According to PBEsol+DMFT, a gold dopant on a manganese site (Au_Mn) in cesium tetrachloromanganate(II) (space group C2/m, no. 12) (1 out of 4) has a largest long-lived d-shell local moment in the paramagnetic state of 4.862 μ_B and a maximum short-time (τ = 0) d-shell moment of 4.875 μ_B.
According to PBEsol+DMFT, Ge substituting for Si in TaMn2Si (space group Fm-3m) (1 in 8) has a largest long-lived d-shell local moment in the paramagnetic state of 0.419 μ_B and a maximum short-time (τ = 0) d-shell moment of 1.855 μ_B.
At the PBEsol+DMFT level, manganese gold carbide (Mn22AuC6) (space group R3m, no. 160) shows a largest long-lived d-shell local moment in the paramagnetic state of 0.869 μ_B and a maximum short-time (τ = 0) d-shell moment of 2.289 μ_B.
According to PBEsol+DMFT, Co substituting for Fe (8-fold site) in Fe3Ni (space group P2/m) (16.7% Co) has a largest long-lived d-shell local moment in the paramagnetic state of 2.199 μ_B and a maximum short-time (τ = 0) d-shell moment of 2.567 μ_B.
According to PBEsol+DMFT, the (110) surface of magnesium scandium manganese sulfide (Mg2Sc2MnS6) (space group C2/m, no. 12) (d_slab = 10.4 Å) has a largest long-lived d-shell local moment in the paramagnetic state of 4.763 μ_B and a maximum short-time (τ = 0) d-shell moment of 4.788 μ_B.
At the PBEsol+DMFT level, Nb substituting for Ta in Tl3TaS4 (space group I-43m) (1 in 4) shows a largest long-lived d-shell local moment in the paramagnetic state of 0.096 μ_B and a maximum short-time (τ = 0) d-shell moment of 1.648 μ_B.
At the PBEsol+DMFT level, CoFePtNi (space group P2/m) shows a largest long-lived d-shell local moment in the paramagnetic state of 2.504 μ_B and a maximum short-time (τ = 0) d-shell moment of 2.755 μ_B.
According to PBEsol+DMFT, the Pt-Ni-Cu compound Pt4NiCu4 (space group I4/mmm, no. 139) has a largest long-lived d-shell local moment in the paramagnetic state of 0.208 μ_B, a maximum short-time (τ = 0) d-shell moment of 1.032 μ_B and a mass enhancement m*/m of 1.135.
According to PBEsol+DMFT, a neutral bismuth monovacancy (V_Bi) (site 1 of 2) in lithium ruthenium bismuth oxide (LiRuBi2O6) (space group R3, no. 146) (cell size N_atoms = 30) (remark: not the ground state) has a largest long-lived d-shell local moment in the paramagnetic state of 1.443 μ_B and a maximum short-time (τ = 0) d-shell moment of 2.099 μ_B.
According to PBEsol+DMFT, a phosphorus dopant on an arsenic site (P_As) (next to 6 Cr and 3 Pd) in chromium palladium arsenide (CrPdAs) (space group P-62m, no. 189) (doped with 16.7% phosphorus) has a largest long-lived d-shell local moment in the paramagnetic state of 3.245 μ_B and a maximum short-time (τ = 0) d-shell moment of 3.543 μ_B.
According to PBEsol+DMFT, the Ni-Pd-Al compound Ni4PdAl3 (space group P4/mmm, no. 123) has a largest long-lived d-shell local moment in the paramagnetic state of 0.052 μ_B, a maximum short-time (τ = 0) d-shell moment of 0.958 μ_B and a mass enhancement m*/m of 1.261.
According to PBEsol+DMFT, a two-dimensional crystal of tin nickel fluoride (Sn2NiF6) (space group P-3, no. 147) (2-layer-thick film) has a largest long-lived d-shell local moment in the paramagnetic state of 1.931 μ_B and a maximum short-time (τ = 0) d-shell moment of 1.949 μ_B.